MgRu2Ta (Fm-3m)
functional: DFT-PBEsol
E_form: -0.29 eV/atom

C2Hf3N (P-3m1)
functional: MACE-MPA-0 (machine-learned potential)
E_form: -1.35 eV/atom

K3SSe3Ta (Cm)
functional: PET-OMAD-S (machine-learned potential)
E_form: -1.10 eV/atom

At2Cs2Na2O (I4/mmm)
functional: DFT-PBEsol
E_form: -1.27 eV/atom

Al2BaS4 (Cccm)
functional: MS0
remark: doubtful: it includes the strain energy of another functional's geometry
E_form: -1.71 eV/atom

Mg3SeTe3Zn (Pmm2)
functional: DFT (LDA)
remark: doubtful: it includes the strain energy of another functional's geometry
E_form: -0.77 eV/atom

In4S3SeTe2 (R3m)
functional: DFT (LDA)
remark: doubtful: it includes the strain energy of another functional's geometry
E_form: -0.44 eV/atom

V6PtSi (Pm-3)
functional: DFT-PBEsol
E_form: -0.48 eV/atom

CaSnZn (F-43m)
functional: DFT-PBEsol
E_form: -0.49 eV/atom

Al6CoGe2 (P-62m)
functional: DFT-r2SCAN
E_form: -0.12 eV/atom

AsBi2Ga4Sb (I-4)
functional: PET-OMat-S (machine-learned potential)
E_form: -0.08 eV/atom

CaPPt (I4_1md)
functional: DFT-r2SCAN
E_form: -1.28 eV/atom

CuHfPdSi2 (I-4m2)
functional: BEEF-vdW
E_form: -0.53 eV/atom

VPd2Ag (P4/mmm)
functional: DFT-r2SCAN
E_form: -0.17 eV/atom

Ba2IrO6Pd (Fm-3m)
functional: DFT-r2SCAN
remark: not the ground state
E_form: -1.70 eV/atom

HfRuSi (Pnma)
functional: LAK
remark: doubtful: it includes the strain energy of another functional's geometry
E_form: -0.95 eV/atom

BiCs2Li2Rb2Sb (Pm)
functional: DFT-r2SCAN
E_form: -0.59 eV/atom

BaCu3B2 (P6/mmm)
functional: DFT (LDA)
remark: doubtful: it includes the strain energy of another functional's geometry
E_form: 0.31 eV/atom

Al3As2GaSb2 (P-4m2)
functional: DFT-HSE06
remark: doubtful: it includes the strain energy of another functional's geometry
E_form: -0.41 eV/atom

SiTiZn2 (P4/mmm)
functional: DFT-PBEsol
E_form: -0.37 eV/atom

AuGeSr2 (Amm2)
functional: DFT-HSE06
remark: doubtful: it includes the strain energy of another functional's geometry
E_form: -0.60 eV/atom

BaMgO3Pt (C2/m)
functional: r2SCAN+rVV10
E_form: -1.98 eV/atom

HgLi2S3SeSi (Cm)
functional: PBEsol+D3
E_form: -0.93 eV/atom

PtCu2Al4 (Cmmm)
functional: PET-OMAD-S (machine-learned potential)
E_form: -0.45 eV/atom